Simulation summary

A F interstitial complexed with substitutional Mn on the Ga site in gallium(III) nitride (charge -1, spin 2, about Cs symmetry, nucleus: Ga with 4 N at 1.89 to 1.96 Å, 3.23 Å from the atom with the most spin, mean of 2 alike) was studied in r2SCAN on HSE06 geometries, where its e²qQ/h for ⁶⁹Ga equals -10.9 MHz and its local spin population from Voronoi analysis equals 0.007 electrons.